Simulation summary

According to DFT (PBEsol), diffusion of the interstitial H along the coincidence interface of Si-terminated CoSi2(111) with Ti(0001) (matched at 7:12 surface cells, rotated by 10.9°, Ti strained by -2.2% and -2.2%) (remark: the same calculation in r2SCAN missed its lab check; an idealized interface; the defect probably lies lower away from the interface; not relaxed in its magnetic state; the interface was relaxed in a higher electronic state) has a migration energy along [-101] of 0.85 eV, a migration energy along [1-21] of 0.85 eV, a migration barrier along the easiest direction, referenced to bulk of 0.54 eV and a migration barrier in the easiest direction minus the bulk's, plus the segregation energy of -0.84 eV. At the DFT (PBEsol) level, F<sub>i</sub> migration in rhombohedral perovskite lanthanum aluminate (path: the lowest for long-range travel within one plane, charge +1) (remark: depends on the cell's size; not checked against measurements) shows a migration barrier of 2.03 eV. At the DFT (r2SCAN) level, Bi migration by the vacancy mechanism in TiSi (Pnma) (on Si's site, paired with a vacancy of Si, axes b < c < a) (remark: not checked against measurements; an upper bound; activation energies built on it missed their lab check) shows a migration energy along [010] of 3.79 eV, an upper bound on the migration barrier for three-dimensional diffusion of 4.51 eV and an energy of the highest solute–vacancy exchange transition state above the lowest-energy solute–vacancy pair of 0.37 eV. According to RPBE on r2SCAN geometries, vacancy-mediated Re diffusion in Ni<sub>2</sub>Al<sub>3</sub> (P-3m1, #164) (replacing nickel, with a nickel-site vacancy as its partner) (remark: not checked against measurements; activation energies built on it missed their lab check) has a migration barrier within the (001) plane of 2.43 eV, an upper bound on the migration barrier for three-dimensional diffusion of 2.43 eV and an energy of the highest solute–vacancy exchange transition state above the lowest-energy solute–vacancy pair of 2.43 eV. At the DFT (r2SCAN) level, vacancy-mediated Li diffusion in RhAl (rhodium aluminide) (Pm-3m, #221) (replacing aluminum, with an aluminum-site vacancy as its partner) (remark: not checked against measurements; activation energies built on it missed their lab check) shows a migration barrier in all three dimensions of 2.28 eV and an energy of the highest solute–vacancy exchange transition state above the lowest-energy solute–vacancy pair of 1.71 eV. According to DFT (PBEsol), vacancy-assisted diffusion of substitutional In on Ni sites in Ni (nickel) (path: the lowest for long-range travel) has a migration barrier of 1.34 eV. At the DFT (PBEsol) level, Pt<sub>i</sub> migration in MgO (magnesium oxide) (path: the lowest for long-range travel, charge 0) (remark: not checked against measurements) shows a migration barrier of 0.86 eV, a migration volume ΔV<sub>m</sub> = ∂E<sub>m</sub>/∂P of 0.3 Å^3, a dE_m/dε for in-plane biaxial strain, (001) plane (ε > 0 in tension, min. over orientations) of -41 meV/%, a strain derivative of the migration barrier for biaxial strain in the (001) plane (tensile positive), maximum over orientations of 69 meV/%, a lower limit over orientations of the slope of hopping barrier versus tensile strain, uniaxial loading along [110] of -38 meV/% and a maximum strain derivative of the migration barrier over orientations, uniaxial stress along [110] (tensile strain positive) of 64 meV/%. According to optB86b-vdW on r2SCAN geometries, vacancy-mediated Zr diffusion in IrAl (Pm-3m, #221) (replacing aluminum, with an aluminum-site vacancy as its partner) (remark: not checked against measurements; activation energies built on it missed their lab check) has a migration barrier in all three dimensions of 3.00 eV and an energy of the highest solute–vacancy exchange transition state above the lowest-energy solute–vacancy pair of 3.00 eV. At the optB86b-vdW on r2SCAN geometries level, vacancy-mediated Cd diffusion in Nb<sub>4</sub>N<sub>3</sub> (I4/mmm, #139) (replacing niobium, with a niobium-site vacancy as its partner) (remark: not checked against measurements; activation energies built on it missed their lab check) shows a migration barrier within the (001) plane of 3.51 eV, an upper bound on the migration barrier for three-dimensional diffusion of 4.03 eV and an energy of the highest solute–vacancy exchange transition state above the lowest-energy solute–vacancy pair of 2.18 eV. According to DFT (PBEsol), diffusion of the pair of substitutional Mg and a vacancy on Al sites along the (112)[1-10] symmetric tilt grain boundary in θ-CuAl2 (remark: not checked against measurements; the defect's lowest form includes an antisite, and might come apart; a lower path may exist) has a migration energy along [1-10] of 1.39 eV, a migration energy along [11-1] of 1.39 eV, a migration barrier along the easiest direction, referenced to bulk of 0.42 eV and a migration barrier in the easiest direction minus the bulk's, plus the segregation energy of -0.52 eV. According to optB86b-vdW on r2SCAN geometries, Cd<sub>i</sub> migration in IrSi (iridium monosilicide) (Pnma, #62) (lattice parameters b < a < c) (remark: not checked against measurements) has a migration energy along [010] of 1.62 eV, a migration barrier in all three dimensions of 2.01 eV and a solution energy at the highest saddle point, relative to bulk Cd of 4.85 eV. At the DFT (r2SCAN) level, vacancy-mediated Pt diffusion in V<sub>2</sub>N (divanadium nitride) (P-31m, #162) (replacing vanadium, with a vanadium-site vacancy as its partner) (remark: not checked against measurements; activation energies built on it missed their lab check) shows a migration barrier within the (001) plane of 2.57 eV, an upper bound on the migration barrier for three-dimensional diffusion of 2.72 eV and an energy of the highest solute–vacancy exchange transition state above the lowest-energy solute–vacancy pair of 1.31 eV.